DFT results

- triclinic CaGe₂O₅: r²SCAN+rVV10 density 4.90 g/cm³, energy above competing phases 7 meV/atom, cohesive energy 5.42 eV/atom [lab value: CaGe2O5 (phase not stated): density 4.86 g/cm³]
- manganese titanium oxide (MnTiO₃) (R3c, #161): Boltzmann equation in r²SCAN+U (remark: without scattering by spins) ratio of the best direction's lattice thermal conductivity to the worst's at 300 K by the Boltzmann equation in r2SCAN+U 1.03, lattice thermal conductivity in its worst direction at 300 K by the Boltzmann equation in r2SCAN+U 7.40 W/(m K), mean lattice thermal conductivity at 300 K by the Boltzmann equation in r2SCAN+U 7.54 W/(m K), mean lattice thermal conductivity in r2SCAN+U at 300 K in grains of 50 nm 4.3 W/(m K)
- O3-NaScO2 (R-3m): r²SCAN lattice thermal conductivity along a at 300 K by the Boltzmann equation in r2SCAN 15.43 W/(m K), lattice thermal conductivity along b at 300 K by the Boltzmann equation in r2SCAN 15.43 W/(m K), lattice thermal conductivity along c at 300 K by the Boltzmann equation in r2SCAN 6.93 W/(m K), free path beyond which half of the heat is carried at 300 K by the Boltzmann equation in r2SCAN 15.7 nm, mean lattice thermal conductivity with one isotope of each element at 300 K by the Boltzmann equation in r2SCAN 12.60 W/(m K), share of the heat-carrying phonons' scattering that is by four-phonon collisions at 300 K by the Boltzmann equation in r2SCAN 8.6 %
- indium aluminum phosphide (InAl₂P₃) (Imm2, #44): r²SCAN+rVV10 volume 22 Å³ per atom
- CuAlTe2 (I-42d): r²SCAN+rVV10 bulk modulus 59 GPa
- Bi₂Ge₂Se₅ (P3̄m1, #164), (0001) slab: r²SCAN+rVV10 surface energy 0.1 J/m²
- B8 AlP: HSE06 net moment 0.0 μB per atom
- CuHg2InSe4 (I-42m), temperature: 300, mass of: Hg, mass: 89.0: Boltzmann equation in r²SCAN, with Hg's mass set to 89 (remark: without scattering by electrons) mean lattice thermal conductivity at 300 K by the Boltzmann equation in r2SCAN, with one element's mass changed 1.66 W/(m K), lattice thermal conductivity in its best direction at 300 K by the Boltzmann equation in r2SCAN, with one element's mass changed 1.73 W/(m K), lattice thermal conductivity in its worst direction at 300 K by the Boltzmann equation in r2SCAN, with one element's mass changed 1.50 W/(m K), ratio of the best direction's lattice thermal conductivity to the worst's at 300 K by the Boltzmann equation in r2SCAN, with one element's mass changed 1.15, mean lattice thermal conductivity with one isotope of each element at 300 K by the Boltzmann equation in r2SCAN, with one element's mass changed 1.66 W/(m K), lattice thermal conductivity along a at 300 K by the Boltzmann equation in r2SCAN, with one element's mass changed 1.73 W/(m K)
- ScCrTeO₆ (P3̄1c, #163): r²SCAN lowest optical vibration at Γ 121 cm⁻¹
- C14 MoBe2 (P63/mmc): G0W0 from r²SCAN lifetime of electrons at 2 eV by G0W0 12.6 fs, inelastic mean free path of electrons at 2 eV by G0W0 5.9 nm, inelastic mean free path of electrons at 5 eV by G0W0 1.2 nm, lifetime of holes at 2 eV by G0W0 8.6 fs, inelastic mean free path of holes at 2 eV by G0W0 2.3 nm
- cerium gold bismuth antimonide (Ce₃Au₂Bi₂Sb) (P6₃/mmc, #194): r²SCAN+rVV10 (remark: the magnetic order is undecided) largest atomic moment 1.08 μB, magnetisation 0.05 T, size of the spin polarisation at Fermi level 15 %, lead of parallel spins over the best other order -28 meV per magnetic atom
- Hf-Ni-Au compound HfNiAu (P6̄m2, #187): r²SCAN energy of formation -0.3 eV per atom